formula; symmetry; theory; formation energy per atom [eV per atom]
K2Y2GeTe5; R3m; r²SCAN+rVV10; -1.3